Relaxed structures from a DFT study of interstitial Ni at the P core of the 90° Shockley partial in GaP (F-43m)

They can include metastable forms and reference structures, such as a clean host or a free molecule. Learned potentials proposed many of the starting structures, and made any amorphous part.

The defect in the dipole's cell (Ga288NiP288, charge -1, net moment 1 μB), relaxed in r2SCAN:
577
Lattice="18.8726 -18.9398 0.0166 21.1277 18.9398 -0.0294 0 0 15.4207" pbc="T T T"
P 10.551 -9.874 0.012
P 17.27 -9.861 0.006
Ga 19.503 -9.071 0.006
P 19.541 -6.709 0.009
P 26.168 -6.701 0.005
Ga 8.266 -5.874 0.011
Ga 21.77 -5.913 0.006
Ga 28.385 -5.937 0.021
P 34.868 -3.675 -0.001
P 21.886 -3.552 0.009
P 28.459 -3.573 0.028
P 8.178 -3.513 0.01
Ga 17.494 -2.76 0.003
Ga 3.662 -2.749 0.009
Ga 24.113 -2.747 0.002
P 17.822 -0.411 0.004
P 24.397 -0.394 0.003
Ga 1.065 0.403 0.011
Ga 7.594 0.397 0.046
Ga 20.051 0.401 -0.008
P 27.032 2.744 0
P 34.059 2.686 -0.002
P 20.326 2.757 0
P 13.807 2.887 -0.007
Ga 16 3.604 0.001
Ga 22.566 3.561 0
P 16.072 5.945 0.004
P 22.676 5.924 -0.001
P 29.404 5.856 0.019
Ga 18.277 6.717 -0.003
Ga 24.915 6.712 0.002
Ga 31.654 6.664 -0.013
P 11.667 9.059 -0.014
P 18.299 9.069 -0.002
P 24.952 9.078 -0.005
Ga 13.879 9.814 0.018
Ga 20.506 9.867 -0.009
Ga 27.188 9.87 0.001
P 20.47 12.227 -0.016
P 27.165 12.239 -0.012
Ga 16.064 12.924 -0.007
Ga 22.683 13.024 -0.017
Ga 18.151 16.138 -0.015
P 3.309 -0.395 0.064
Ga 29.342 3.453 0.054
P 13.86 12.159 0.052
Ga 30.69 -2.905 0.211
Ga 13.383 0.588 0.234
P 31.342 -0.634 0.837
Ga 11.159 0.588 1.294
P 33.404 -0.643 1.696
P 11.771 -3.429 1.787
P 10.547 2.833 1.825
P 16.322 -16.172 1.929
Ga 18.539 -15.367 1.935
P 18.425 -13.009 1.933
P 25.039 -12.975 1.913
Ga 13.901 -12.26 1.934
Ga 20.644 -12.22 1.933
P 13.903 -9.872 1.929
P 20.613 -9.86 1.931
P 27.218 -9.853 1.916
Ga 16.149 -9.073 1.936
Ga 22.828 -9.061 1.932
Ga 29.44 -9.133 1.928
Ga 9.436 -9.031 1.942
P 29.436 -6.8 1.934
P 16.192 -6.7 1.941
P 22.86 -6.704 1.932
P 9.45 -6.633 1.933
Ga 18.439 -5.916 1.938
Ga 25.078 -5.924 1.93
Ga 11.709 -5.817 1.87
P 18.563 -3.552 1.945
P 25.169 -3.564 1.927
P 4.83 -3.523 1.944
Ga 33.789 -2.965 1.945
Ga 27.384 -2.799 1.938
Ga 14.122 -2.7 1.905
Ga 20.81 -2.75 1.936
P 21.083 -0.393 1.942
P 27.662 -0.438 1.872
Ga 23.322 0.418 1.917
Ga 37.818 0.416 1.918
P 4.07 2.768 1.919
P 17.035 2.754 1.928
P 23.664 2.769 1.932
Ga 32.819 3.421 1.92
Ga 25.942 3.547 1.938
Ga 6.239 3.617 1.889
Ga 19.248 3.552 1.931
Ga 12.71 3.672 1.898
P 32.781 5.829 1.91
P 19.357 5.913 1.926
P 26.034 5.917 1.933
P 12.759 6 1.923
Ga 8.366 6.749 1.874
Ga 14.977 6.712 1.93
Ga 21.575 6.717 1.926
P 14.987 9.054 1.941
P 21.613 9.081 1.921
P 28.328 9.071 1.929
Ga 17.193 9.832 1.929
Ga 23.837 9.88 1.921
P 17.164 12.182 1.929
P 23.814 12.245 1.914
Ga 19.358 12.994 1.918
Ga 26.042 13.052 1.917
P 19.258 15.352 1.909
Ga 21.445 16.168 1.904
P 21.154 18.531 1.916
Ga 31.64 -6.073 2.03
Ga 7.062 -2.679 1.976
P 14.629 -0.384 1.979
Ga 4.455 0.413 1.977
Ga 16.826 0.391 1.956
P 30.462 2.658 2.026
Ga 28.295 6.679 1.951
P 6.74 -0.323 2.098
P 31.615 -3.741 2.157
Ga 29.83 0.372 2.342
P 11.311 -0.348 3.52
Ga 34.358 0.381 3.709
Ga 26.117 -9.104 3.849
Ga 12.789 -9.028 3.85
P 12.812 -6.634 3.832
P 28.329 -3.761 3.85
Ga 10.756 -2.641 3.767
P 24.381 -0.399 3.842
P 36.643 -0.418 3.763
Ga 26.6 0.382 3.774
P 34.053 2.729 3.82
P 13.735 2.765 3.815
P 7.277 2.893 3.838
Ga 15.945 3.538 3.849
Ga 36.297 3.552 3.818
Ga 9.474 3.662 3.77
P 9.463 6.001 3.796
Ga 11.669 6.747 3.85
Ga 31.669 6.675 3.845
P 24.97 9.103 3.848
Ga 20.496 9.852 3.85
Ga 27.213 9.912 3.848
P 20.467 12.212 3.845
P 27.22 12.299 3.84
Ga 22.677 13.014 3.841
P 22.567 15.372 3.833
Ga 18.148 16.163 3.825
P 19.649 -16.171 3.863
Ga 21.854 -15.372 3.867
P 15.065 -13.024 3.857
P 21.744 -13.015 3.861
Ga 17.299 -12.228 3.859
Ga 23.948 -12.222 3.856
P 10.555 -9.867 3.866
P 17.277 -9.863 3.859
P 23.908 -9.87 3.857
Ga 19.508 -9.074 3.859
P 26.119 -6.764 3.857
P 19.549 -6.711 3.86
Ga 28.341 -6.081 3.861
Ga 15.079 -5.875 3.867
Ga 21.775 -5.912 3.859
Ga 8.339 -5.768 3.867
P 21.894 -3.552 3.858
P 34.874 -3.648 3.883
P 15.175 -3.505 3.877
P 8.36 -3.355 3.872
Ga 3.645 -2.759 3.863
Ga 24.12 -2.758 3.853
Ga 17.466 -2.742 3.872
P 3.319 -0.4 3.867
P 17.8 -0.393 3.929
Ga 1.099 0.41 3.851
Ga 13.521 0.386 3.888
Ga 20.044 0.405 3.894
P 27.057 2.723 3.874
P 20.33 2.762 3.861
Ga 22.568 3.568 3.857
P 16.043 5.897 3.855
P 22.684 5.934 3.854
P 29.415 5.863 3.9
Ga 18.254 6.686 3.853
Ga 24.923 6.731 3.854
P 18.289 9.043 3.853
P 11.665 9.081 3.856
Ga 13.89 9.79 3.879
P 13.882 12.122 3.914
Ga 16.065 12.939 3.864
Ga 29.387 3.47 3.955
Ga 30.453 -2.927 4.07
Ga 7.73 0.587 4.098
P 29.874 -0.616 4.605
Ga 9.947 0.581 5.164
P 27.818 -0.592 5.539
P 33.463 -0.47 5.652
Ga 37.749 0.4 5.706
P 10.516 2.828 5.681
Ga 8.37 6.74 5.74
P 21.137 18.543 5.737
P 16.301 -16.178 5.78
Ga 18.526 -15.378 5.788
P 18.418 -13.017 5.79
P 25.037 -12.974 5.797
Ga 13.942 -12.215 5.784
Ga 20.638 -12.227 5.79
P 20.606 -9.866 5.79
P 27.22 -9.855 5.778
P 13.924 -9.841 5.775
Ga 16.167 -9.059 5.785
Ga 22.821 -9.07 5.784
Ga 29.436 -9.113 5.803
Ga 9.437 -9.027 5.792
P 29.433 -6.776 5.81
P 16.208 -6.695 5.781
P 22.849 -6.715 5.788
P 9.449 -6.632 5.793
Ga 31.645 -6.055 5.845
Ga 25.068 -5.95 5.787
Ga 18.454 -5.913 5.787
Ga 11.707 -5.817 5.778
P 18.583 -3.553 5.786
P 25.14 -3.597 5.789
P 4.808 -3.548 5.783
P 11.758 -3.426 5.778
Ga 27.354 -2.902 5.767
Ga 20.83 -2.751 5.789
Ga 33.745 -2.838 5.772
Ga 7.026 -2.694 5.782
Ga 14.079 -2.678 5.827
P 21.145 -0.398 5.798
Ga 4.304 0.405 5.824
Ga 16.662 0.402 5.846
Ga 23.377 0.42 5.785
P 4.063 2.772 5.784
P 17.01 2.755 5.787
P 23.668 2.775 5.784
Ga 19.235 3.545 5.783
Ga 32.917 3.538 5.784
Ga 6.242 3.618 5.788
Ga 12.718 3.578 5.75
Ga 25.935 3.557 5.775
P 12.747 5.934 5.765
P 19.349 5.909 5.783
P 26.034 5.926 5.78
P 32.839 5.909 5.769
Ga 14.962 6.681 5.785
Ga 21.57 6.711 5.779
Ga 28.285 6.714 5.798
P 14.986 9.024 5.798
P 21.609 9.074 5.777
P 28.324 9.094 5.78
Ga 17.191 9.816 5.781
Ga 23.833 9.871 5.774
P 17.17 12.165 5.779
P 23.807 12.233 5.768
Ga 19.356 13.002 5.769
Ga 26.033 13.034 5.763
P 19.255 15.366 5.755
Ga 21.444 16.179 5.758
P 31.619 -3.716 5.907
P 6.488 -0.379 5.858
P 14.371 -0.325 5.949
P 30.682 2.702 5.882
Ga 31.318 0.401 6.139
P 9.796 -0.371 7.372
Ga 10.404 -2.664 7.617
P 24.538 -0.398 7.649
Ga 26.845 0.395 7.634
Ga 34.539 0.36 7.558
Ga 9.49 3.633 7.626
P 19.637 -16.173 7.721
Ga 21.843 -15.372 7.723
P 15.068 -13.015 7.716
P 21.746 -13.009 7.719
Ga 17.301 -12.221 7.72
Ga 23.943 -12.182 7.712
P 10.557 -9.854 7.723
P 17.276 -9.855 7.718
P 23.921 -9.832 7.714
Ga 19.508 -9.067 7.718
Ga 26.138 -9.061 7.705
Ga 12.8 -9.049 7.707
P 12.842 -6.671 7.687
P 19.549 -6.703 7.72
P 26.163 -6.707 7.717
Ga 28.382 -5.951 7.735
Ga 8.267 -5.873 7.723
Ga 15.102 -5.9 7.712
Ga 21.779 -5.908 7.719
P 34.853 -3.656 7.682
P 28.443 -3.586 7.731
P 8.179 -3.512 7.723
P 15.228 -3.54 7.709
P 21.905 -3.544 7.72
Ga 17.499 -2.756 7.717
Ga 3.664 -2.748 7.722
Ga 24.139 -2.747 7.719
P 17.827 -0.407 7.717
P 36.751 -0.424 7.656
Ga 1.062 0.403 7.727
Ga 20.059 0.402 7.707
P 27.099 2.748 7.672
P 34.074 2.707 7.696
P 7.33 2.781 7.695
P 20.325 2.759 7.71
P 13.805 2.888 7.705
Ga 29.404 3.501 7.746
Ga 15.997 3.606 7.715
Ga 22.564 3.565 7.707
Ga 36.298 3.559 7.691
P 16.07 5.946 7.718
P 22.676 5.927 7.708
P 29.42 5.887 7.713
P 9.458 5.975 7.662
Ga 11.668 6.718 7.691
Ga 18.275 6.717 7.712
Ga 24.914 6.714 7.707
Ga 31.671 6.692 7.697
P 11.665 9.057 7.704
P 18.299 9.068 7.713
P 24.952 9.081 7.704
Ga 13.884 9.792 7.722
Ga 20.506 9.868 7.704
Ga 27.187 9.876 7.709
P 13.868 12.129 7.746
P 20.472 12.228 7.699
P 27.165 12.244 7.698
Ga 16.057 12.936 7.693
Ga 22.684 13.025 7.696
P 22.578 15.385 7.688
Ga 18.138 16.148 7.679
P 3.307 -0.395 7.779
Ga 7.596 0.397 7.76
Ga 30.674 -2.912 7.888
Ga 13.379 0.59 7.949
P 31.287 -0.613 8.309
Ga 11.159 0.589 9.008
P 33.32 -0.619 9.315
P 11.773 -3.428 9.499
P 10.546 2.834 9.538
P 16.313 -16.175 9.642
Ga 18.532 -15.369 9.649
P 18.423 -13.011 9.646
P 25.038 -12.973 9.626
Ga 13.905 -12.255 9.644
Ga 20.642 -12.219 9.645
P 13.908 -9.867 9.64
P 20.615 -9.858 9.644
P 27.215 -9.85 9.63
Ga 16.153 -9.069 9.647
Ga 22.83 -9.057 9.645
Ga 29.433 -9.122 9.645
P 22.867 -6.699 9.645
P 9.452 -6.63 9.646
Ga 18.446 -5.912 9.649
Ga 25.086 -5.913 9.645
Ga 11.711 -5.815 9.583
P 25.192 -3.552 9.646
Ga 33.759 -2.937 9.614
Ga 14.123 -2.698 9.616
Ga 20.828 -2.746 9.647
P 21.14 -0.393 9.628
P 27.729 -0.423 9.623
Ga 23.409 0.407 9.591
Ga 37.762 0.406 9.601
P 4.07 2.769 9.632
P 17.036 2.757 9.64
P 23.682 2.764 9.621
Ga 32.813 3.434 9.612
Ga 25.957 3.535 9.622
Ga 6.239 3.619 9.601
Ga 19.249 3.554 9.641
Ga 12.709 3.673 9.611
P 32.787 5.839 9.617
P 19.357 5.914 9.638
P 26.042 5.911 9.624
P 12.759 6.001 9.637
Ga 14.976 6.715 9.645
Ga 21.576 6.717 9.637
Ga 28.296 6.693 9.648
Ga 8.365 6.751 9.587
P 21.613 9.081 9.633
P 28.328 9.081 9.634
Ga 17.188 9.839 9.638
Ga 23.838 9.879 9.631
P 17.156 12.191 9.632
P 23.814 12.244 9.626
Ga 19.35 13.002 9.625
Ga 26.043 13.052 9.63
P 19.244 15.36 9.61
Ga 21.433 16.172 9.61
P 21.116 18.532 9.613
Ga 9.438 -9.028 9.657
P 29.427 -6.787 9.658
P 16.197 -6.696 9.652
Ga 31.645 -6.097 9.709
P 4.83 -3.523 9.657
P 18.576 -3.548 9.655
Ga 27.415 -2.781 9.664
Ga 7.062 -2.679 9.689
P 14.63 -0.383 9.689
Ga 4.454 0.413 9.69
Ga 16.826 0.393 9.666
P 30.47 2.7 9.7
P 14.985 9.056 9.657
P 31.624 -3.786 9.8
P 6.739 -0.323 9.81
Ga 29.929 0.394 9.908
P 11.312 -0.348 11.233
Ga 34.278 0.357 11.388
P 12.812 -6.638 11.543
Ga 10.756 -2.641 11.479
P 24.406 -0.394 11.546
P 36.607 -0.417 11.464
Ga 1.078 0.407 11.548
P 34.015 2.706 11.523
P 13.737 2.765 11.525
P 7.278 2.895 11.549
Ga 36.27 3.532 11.531
Ga 9.475 3.665 11.482
P 9.464 6.004 11.507
Ga 22.672 13.014 11.55
P 22.559 15.374 11.54
Ga 18.131 16.17 11.526
P 19.646 -16.171 11.573
Ga 21.852 -15.37 11.578
P 15.052 -13.039 11.568
P 21.746 -13.012 11.572
Ga 17.289 -12.236 11.571
Ga 23.95 -12.213 11.567
P 10.555 -9.875 11.579
P 17.273 -9.87 11.57
P 23.916 -9.858 11.57
Ga 19.506 -9.075 11.571
Ga 26.125 -9.079 11.563
Ga 12.787 -9.033 11.561
P 19.552 -6.712 11.571
P 26.136 -6.735 11.574
Ga 28.348 -5.999 11.582
Ga 15.079 -5.877 11.577
Ga 21.779 -5.908 11.572
Ga 8.339 -5.77 11.579
P 28.382 -3.669 11.591
P 34.853 -3.631 11.566
P 15.178 -3.506 11.586
P 21.909 -3.549 11.571
P 8.36 -3.356 11.583
Ga 3.639 -2.759 11.572
Ga 17.47 -2.742 11.578
Ga 24.141 -2.749 11.577
P 3.305 -0.4 11.571
P 17.817 -0.394 11.627
Ga 13.522 0.386 11.599
Ga 20.069 0.401 11.58
Ga 26.645 0.387 11.56
P 27.04 2.743 11.568
P 20.34 2.758 11.563
Ga 15.946 3.541 11.561
Ga 29.351 3.495 11.623
Ga 22.581 3.558 11.556
P 16.043 5.902 11.569
P 22.69 5.926 11.558
P 29.403 5.882 11.596
Ga 18.255 6.69 11.564
Ga 24.93 6.72 11.555
Ga 31.664 6.663 11.557
Ga 11.668 6.753 11.561
P 18.286 9.048 11.561
P 11.664 9.088 11.567
P 24.973 9.096 11.554
Ga 13.886 9.807 11.593
Ga 20.495 9.855 11.56
Ga 27.214 9.907 11.56
P 13.87 12.14 11.625
P 20.461 12.216 11.552
P 27.22 12.296 11.551
Ga 16.052 12.954 11.562
Ga 30.546 -2.868 11.685
P 30.744 -0.579 11.822
Ga 7.731 0.589 11.808
Ga 9.947 0.582 12.874
Ni 29.531 0.662 13.17
Ga 37.737 0.394 13.407
P 10.517 2.829 13.391
Ga 8.372 6.748 13.449
P 21.13 18.543 13.442
P 16.29 -16.185 13.49
Ga 18.518 -15.382 13.497
P 18.415 -13.02 13.5
P 25.04 -12.97 13.506
Ga 13.911 -12.252 13.495
Ga 20.637 -12.226 13.5
P 13.91 -9.868 13.485
P 20.609 -9.863 13.5
P 27.224 -9.845 13.488
Ga 16.154 -9.075 13.495
Ga 22.825 -9.06 13.495
Ga 29.437 -9.093 13.51
Ga 9.436 -9.034 13.504
P 29.437 -6.754 13.517
P 16.201 -6.706 13.491
P 22.86 -6.703 13.501
P 9.449 -6.637 13.504
Ga 18.447 -5.92 13.496
Ga 25.078 -5.916 13.501
Ga 11.706 -5.82 13.488
P 4.806 -3.55 13.491
P 18.578 -3.559 13.493
P 25.185 -3.562 13.512
P 11.759 -3.429 13.487
Ga 33.776 -2.87 13.505
Ga 20.825 -2.755 13.495
Ga 27.399 -2.768 13.504
Ga 7.023 -2.694 13.491
Ga 14.081 -2.679 13.535
P 33.669 -0.498 13.47
P 21.133 -0.402 13.499
P 27.694 -0.448 13.47
Ga 4.299 0.405 13.528
Ga 16.672 0.4 13.547
Ga 23.363 0.414 13.485
P 4.064 2.773 13.492
P 17.016 2.753 13.494
P 23.665 2.769 13.492
Ga 32.84 3.442 13.488
Ga 19.243 3.542 13.488
Ga 6.242 3.621 13.497
Ga 12.72 3.579 13.46
Ga 25.929 3.561 13.491
P 32.803 5.841 13.483
P 12.749 5.935 13.473
P 19.354 5.907 13.49
P 26.03 5.928 13.492
Ga 14.961 6.691 13.498
Ga 21.576 6.706 13.485
Ga 28.284 6.702 13.515
P 14.981 9.038 13.514
P 21.611 9.07 13.484
P 28.324 9.086 13.494
Ga 17.188 9.823 13.488
Ga 23.835 9.865 13.482
P 17.161 12.174 13.481
P 23.805 12.229 13.475
Ga 19.35 13.005 13.477
Ga 26.031 13.031 13.473
P 19.243 15.368 13.46
Ga 21.435 16.178 13.465
Ga 31.644 -6.012 13.564
P 31.618 -3.67 13.615
P 6.484 -0.379 13.564
P 30.538 2.646 13.566
P 14.378 -0.327 13.655
Ga 31.548 0.189 14.023
P 9.795 -0.371 15.08
Ga 10.403 -2.665 15.325
Ga 9.491 3.634 15.334
P 19.638 -16.174 15.427
Ga 21.843 -15.372 15.43
P 15.06 -13.023 15.426
P 21.748 -13.009 15.427
Ga 17.295 -12.226 15.428
Ga 23.944 -12.18 15.421
P 23.924 -9.829 15.423
Ga 12.792 -9.061 15.415
Ga 26.14 -9.055 15.414
P 12.838 -6.681 15.396
Ga 15.097 -5.906 15.421
P 15.224 -3.545 15.418
P 36.829 -0.429 15.407
Ga 26.645 0.401 15.354
Ga 34.645 0.365 15.377
P 7.331 2.782 15.403
Ga 36.287 3.554 15.401
P 9.46 5.976 15.37
Ga 11.671 6.72 15.397
P 22.576 15.384 15.393
